Computed values

We ran r²SCAN on rhombohedral Sc2AsPO6 (R3m) and found that its E_form is -2.64 eV/atom.
When InGa5P3As3 (P3m1) is calculated with WC (remark: doubtful: it includes the strain energy of another functional's geometry), the E_form is -0.30 eV/atom.
We ran SevenNet-0 (machine-learned potential) on Ta7Ir (I4/mmm) and found that its E_form is -0.19 eV/atom.
When tetragonal Ag2NiCu (P4/mmm) is calculated with r²SCAN, the E_form is 0.23 eV/atom.
When rhombohedral LiRuAs2O6 (R3) is calculated with PBEsol (remark: not the ground state; doubtful: the gap is so narrow that the bands may be inverted), the me* is 1.79 m0.
We ran revTPSS on D022 titanium trialuminide and found that its N(E) within ~0.2 eV of EF is 0.429 states/eV per atom and its mean Fermi speed is 4.709 10⁵ m/s.
When TiMo3 (P4/mmm) is calculated with r²SCAN, the average volume per atom is 15.7 A^3/atom.
We ran PBEsol on Ti3AlC (Pm-3m) and found that its average volume per atom is 14.2 A^3/atom.
When 2H-niobium(IV) sulfide (P6_3/mmc) is calculated with rVV10, the lowest q = 0 optical phonon frequency ν_opt (minus sign if imaginary) is 32.39 1/cm.
When Sc3AlN4 (I4/mmm) (at 2.5 GPa) is calculated with HSE12s, the calculated minimum direct band gap is 1.558 eV.
When Cs2AgBiBr6 (Fm-3m) (at 2 GPa) is calculated with BLYP, the average volume per atom is 37.2 A^3/atom.
When trigonal MgScTi (P3m1) (in the MgScZr lattice) is calculated with PBEsol, the lowest q = 0 optical phonon frequency ν_opt (minus sign if imaginary) is 90.42 1/cm.